Simulation summary

[r2SCAN + SOC] LiBaYTe3 (space group Cmcm): valence spin splitting = 0.00 meV, valence spin splitting coefficient α = 0.00 eV Å, conduction spin splitting = 0.00 meV, conduction spin splitting coefficient α = 0.00 eV Å
[r2SCAN+rVV10] Al2MgS4 (space group #166): field gradient Vzz (Mg) = -0.14 ×10²¹ V/m², field gradient's asymmetry (Mg) = 0.00, quadrupole coupling size (Mg) = 0.671 MHz, highest NQR line (Mg) = 0.201 MHz, field gradient Vzz (Al) = -2.60 ×10²¹ V/m², field gradient's asymmetry (Al) = 0.00
[r²SCAN] Ag3NiSc4 (space group #123): electrons per atom (filled shells, Sc 3d) = 1.9, band centre from the Fermi level (filled shells, Sc 3d) = -1.82 eV, electrons per atom (filled shells, Ni 3d) = 8.9, band centre from the Fermi level (filled shells, Ni 3d) = -2.02 eV, electrons per atom (filled shells, Ag 4d) = 9.7, band centre from the Fermi level (filled shells, Ag 4d) = -5.40 eV
[r²SCAN] In2Zn (space group #140): elastic constant (C11) = 57.4 GPa, elastic constant (C12) = 42.4 GPa, elastic constant (C13) = 44.7 GPa, elastic constant (C33) = 77.3 GPa, elastic constant (C44) = 11.4 GPa, elastic constant (C66) = 7.2 GPa
[r²SCAN] GaPdIrMg (space group #47): field gradient Vzz (Mg) = 1.19 ×10²¹ V/m², field gradient's asymmetry (Mg) = 0.02, quadrupole coupling size (Mg) = 5.72 MHz, highest NQR line (Mg) = 1.72 MHz, field gradient Vzz (Pd) = 4.52 ×10²¹ V/m², field gradient's asymmetry (Pd) = 0.63
[r2SCAN+rVV10] AsP (space group #12): field gradient Vzz (As) = -9.50 ×10²¹ V/m², field gradient's asymmetry (As) = 0.40, quadrupole coupling size (As) = 71.5 MHz, highest NQR line (As) = 36.7 MHz, field gradient Vzz (P) = -6.92 ×10²¹ V/m², field gradient's asymmetry (P) = 0.19
[r²SCAN] In2Ca3N4 (space group #15): electron effective mass = 0.22 m_e
[r2SCAN+rVV10] C19H10BrCl3O (space group P-1): hole mass (at 14° from [110]) = 2.1 m_e, hole mass (at 22° from the normal to the bc plane) = 3.6 m_e
[r2SCAN+U] PuTlK2Br6 (space group #14): magnetic moment = 0.5 μB/atom
[r2SCAN+rVV10] La3NSe3 (space group #62): electron effective mass = 0.59 m_e
[r²SCAN] InPt5Mg2 (space group #55): nearest neighbours (Mg–Pt) = 2.70 Å, nearest neighbours (Pt–In) = 2.74 Å
[r2SCAN+rVV10] C10H8CdClN3S (space group #2): shear modulus = 5.6 GPa, Young's modulus = 15.0 GPa, Poisson ratio = 0.35, density = 2.10 g/cm³, hydrostatic bulk modulus = 15.6 GPa, universal anisotropy index = 3.5
[r²SCAN] Mg2Ir5GaB2 (space group P4/mbm): permittivity at 633 nm (ε1) = 4.3, permittivity at 633 nm (ε2) = 15
[r2SCAN+rVV10] UCaSr2As4 (space group #10): magnetic moment = 0.0 μB/atom
[r²SCAN] NbW6Mo5 (space group Immm): volume = 16 Å³/atom
[r2SCAN+U] orthoferrite FeTbO3: elastic constant (C44) = 91.6 GPa, elastic constant (C55) = 85.0 GPa, elastic constant (C66) = 120 GPa
[r²SCAN] Ag3La4Si (space group #123): mean interband ε2 from 800 to 2500 nm = 35
[r²SCAN] ZnAuCa4 (space group #123): volume = 30 Å³/atom
[HSE06] IrBa2N2 (space group #139): calculated band gap = 0.0 eV
[r²SCAN] Au2Ag3Mg4 (space group #12): plasma frequency = 7.58 eV, rms Fermi velocity = 11.9 ×10⁵ m/s, resistivity times mean free path = 10.5 ×10⁻¹⁶ Ω m², lowest plasma frequency = 7.05 eV, highest plasma frequency = 7.86 eV, resistivity times mean free path along best axis = 9.86 ×10⁻¹⁶ Ω m²
[r²SCAN] In3Au2AgY3 (space group #189): formation energy = -0.8 eV/atom
[r2SCAN+rVV10] Mg2CaRb3Br9 (space group #164): energy above hull = 26 meV/atom, cohesive energy = 3.39 eV/atom, density = 3.74 g/cm³
[r²SCAN] Ag2PtPdBa8 (space group #10): formation energy = -0.4 eV/atom
[r2SCAN+rVV10] C20H12B2Br2 (space group #14): nearest neighbours (C–H) = 1.08 Å, nearest neighbours (C–C) = 1.37 Å, nearest neighbours (C–B) = 1.54 Å, nearest neighbours (B–Br) = 1.95 Å
[r2SCAN+rVV10] Ag2AsSe3 (space group #44): nearest neighbours (As–Se) = 2.37 Å, nearest neighbours (Ag–Se) = 2.61 Å
[r²SCAN] TiSc2N3 (space group #139): resistivity times mean free path along worst axis = 14.9 ×10⁻¹⁶ Ω m²
[r2SCAN shifted to the HSE06 gap] WHfCaO6 (space group #163): refractive index at 589 nm (across c) = 2.13, refractive index at 589 nm (along c) = 1.99
[r2SCAN+U shifted to the HSE06 gap] Co2Ca3O6 (space group #15): refractive index at long wavelengths = 2.14, electronic permittivity = 4.58, refractive index at 589 nm = 2.25, birefringence at long wavelengths = 0.232, birefringence at 589 nm = 0.324, onset of direct absorption at 1 per μm = 2.78 eV
[r²SCAN] K (space group Fm-3m): unscreened plasma energy of free electrons = 4.24 eV, lowest plasmon = 3.78 eV, plasmonic quality −ε1/ε2 at 633 nm = 12, sunlight absorbed by an opaque piece = 8 %, daylight through a 10 nm film = 94 %, mean interband ε2 from 800 to 2500 nm = 0.01 [experiment: K (bcc, Im-3m): plasma energy 3.72 eV (optical)]
[r2SCAN+rVV10] FeBiO (space group #13): density = 8.45 g/cm³
[r²SCAN] GaSrSbO (space group #186): bulk over shear modulus = 1.67, longitudinal sound speed = 4.27 km/s, transverse sound speed = 2.47 km/s, mean sound speed = 2.74 km/s, Debye temperature = 284 K, minimum lattice thermal conductivity = 0.62 W/(m K)
[r²SCAN] Ni5Ta3Sb5 (space group #5): electrons per atom (filled shells, Ta 5d) = 4.1, band centre from the valence band top (filled shells, Ta 5d) = -2.75 eV, electrons per atom (filled shells, Ni 3d) = 8.9, band centre from the valence band top (filled shells, Ni 3d) = -2.40 eV, electrons per atom (filled shells, Sb 5s) = 1.6, band centre from the valence band top (filled shells, Sb 5s) = -9.88 eV